DFT results

| Compound | Symmetry | Case | Functional | Remark | Result |
|---|---|---|---|---|---|
| Mo3 N6 Nb1 Ti2 | R3 | point defect Zr_{Ti} (site 1 of 2), 1 out of 8 | r2SCAN meta-GGA | - | substitutional energy 0.66 eV |
| Ba2 Cr2 Cu2 S1 Te5 | Pm | - | GGA-PBEsol | - | net spin moment 0.50 μ_B/atom |
| In2 N3 Sc1 | Immm | - | r2SCAN meta-GGA | - | formation energy -0.64 eV per atom |
| As5 Ga1 In7 P3 | P1 | - | HSE06 hybrid DFT | - | theoretical largest spacing between adjacent energy levels near the Fermi level 0.780 eV; theoretical highest occupied to lowest unoccupied eigenvalue gap 0.780 eV |
| Mg15 Mn1 | P-6m2 | neutral point defect Va_{Mg} (site 2 of 5), 48-atom supercell | GGA-PBEsol | - | D(E) averaged from about 0.4 eV below to about 0.4 eV above EF 0.459 states/eV per atom; spin polarisation in the vicinity of the Fermi level -19.88 %; M_tot per cell 11.3 Bohr magnetons; maximum local spin moment 3.876 Bohr magnetons |
| Cr2 Mn1 V1 | F-43m | - | rMS-RPBEl | doubtful | theoretical band-gap energy 0.00 eV |
| Cd1 O1 | P6_3mc | neutral point defect Cd_{i}, 32-atom cell, O-rich growth conditions | r2SCAN meta-GGA | - | formation energy E_f 4.20 eV |
| Cu2 Sm1 Sn2 | P4/nmm | (1 0 0) surface, 6.6 Å slab | PET-OMat-S (machine-learned potential) | - | surface energy γ 0.90 J m-2 |
| As1 Ta1 | P6_3/mmc | (10-10) surface, 11.6 Å slab | PET-OMat-S (machine-learned potential) | - | surface energy γ 1.29 J m-2 |
| Cd1 O6 Zn5 | C2/m | - | HSE06 hybrid DFT | - | theoretical largest spacing between adjacent energy levels near the Fermi level 2.154 eV; theoretical highest occupied to lowest unoccupied eigenvalue gap 2.154 eV |
| Cu4 Ni1 Pt4 | I4/mmm | - | PET-OMat-S (machine-learned potential) | - | bulk modulus 190 GPa |
| SrAu2SiSe4 | I222 | (010) surface, 19.3 Å film | HSE06 hybrid DFT | - | average nearest-neighbour interatomic distance 2.437 Å; vertical distance between the film's topmost and bottommost nuclei 18.53 Å; shortest interatomic distance 2.291 Å |
| La5 Mg6 Sr1 | - | slab model of the (001) surface, roughly 8 Å in thickness, a {110} face of the cubic parent, outermost lanthanum substituted with lutetium | r2SCAN meta-GGA | - | WF 3.49 eV |
| ScAlO3 perovskite | Pnma | point defect As_{O} (site 1 of 2), 1 out of 24 | r2SCAN meta-GGA | - | M_tot per cell 1 Bohr magnetons; maximum local spin moment 0.360 Bohr magnetons |
| Br1 Cl2 Cs3 | P-3m1 | - | HSE06 hybrid DFT | - | formation energy -2.05 eV per atom |
| D019 WIr3 | P63/mmc | In substituting for W, 1 in 6 | GGA-PBEsol | - | substitutional energy 1.16 eV |
| Al2 Se3 | Cmc2_1 | - | DFT-LDA | - | directionally averaged hole effective mass (harmonic mean) 0.617 m_e |
| C4 Ta2 Ti3 | C2/m | - | GGA-PBEsol | - | bulk modulus 239 GPa |
| In3 Rh2 Sc3 | P-62m | (10-10) surface, 19.2 Å slab | GGA-PBEsol | doubtful | D(E) averaged from about 0.2 eV below to about 0.2 eV above EF 0.601 states/eV per atom |
| C2 O1 Zr3 | C2/m | point defect F_{O}, 1 out of 6 | HSE06 hybrid DFT | - | substitutional energy 1.28 eV |
| Ba1 O8 Sr2 V2 | R3m | - | PET-OMAD-S+D3(BJ) (machine-learned potential) | - | GH 30.68 GPa; VRH Young's modulus 82.61 GPa; highest phonon frequency at q = 0 for the cell used in the calculation 904.5 cm⁻¹; Voigt-Reuss-Hill Poisson ratio ν_VRH 0.346; isotropic aggregate VP 5.152 km/s; polycrystalline shear wave velocity 2.498 km/s |
| Al4 Mn1 Ru5 | P4/mmm | neutral point defect Mn_{Al} (site 2 of 2), 40-atom supercell | PBEsol+DMFT | - | largest persistent d-electron local moment in the paramagnet 2.805 Bohr magnetons; max. d-shell μ_inst 3.156 Bohr magnetons |
| Ru1 V11 | C2/m | point defect Mn_{V} (site 1 of 5), 1 out of 22 | SevenNet-l3i5 (machine-learned potential) | - | substitutional energy -0.22 eV |
| CoInSn | P4/mbm | - | GGA-PBEsol | - | cell volume per atom 17.9 Å³ per atom |
| hexagonal HfB2 | - | point defect Nb_{Hf}, 1 out of 8 | rev-vdW-DF2 | doubtful: it includes the strain energy of another functional's geometry | substitutional energy 1.02 eV |
| Mo1 Pt4 Rh4 | I4/mmm | (1 0 0) surface, 12.2 Å slab | r2SCAN+SOC | - | WF 5.07 eV |
| Rh5 Sb4 Sr2 | Fmmm | point defect Ge_{Sb}, 1 out of 12 | r2SCAN meta-GGA | - | a-axis lattice constant 5.995 Å; cell parameter along the b axis 10.76 Å; unit cell dimension c 14.96 Å; average distance from the dopant site to its 5 nearest neighbors 2.458 Å; volume change per atom -0.888 % |
| YCuAl | P-62m | neutral Al vacancy, 27-atom cell, from the pure elements | r2SCAN+rVV10 | - | formation energy E_f 2.26 eV |
| Ba1 Ca2 Mg1 O8 Si2 | P-3 | - | GGA-PBEsol | - | effective mass of electrons 0.41 m_e |
| Al1 In1 Ni6 | P4/mmm | - | BEEF-vdW | - | net spin moment 0.17 μ_B/atom |
| Ba1 Ga4 O7 | P6_3/m | - | MACE-MPA-0 (machine-learned potential) | - | formation energy -2.23 eV per atom |
| Ru2Co2PtAl5 | P4mm | neutral Co vacancy (14-fold site), 40-atom cell, from the pure elements | BEEF-vdW | doubtful: it includes the strain energy of another functional's geometry | formation energy E_f 1.35 eV |